r²SCAN gives Cu$_{2}$PtNi [C2/m] a D(E$_{F}$) of 0.46 per eV per atom.